Computed values

Crystal  Symmetry  Case  Theory  Result
AlGaB₂N₃Sb  R3m  m/n superlattice, m = 2, n = 2  rev-vdW-DF2  heat of formation -0.47 eV per atom
KRbGd2Se2S2  P2/m  1 + 1 superlattice  MGGAC  maximum site-projected spin moment 6.812 μB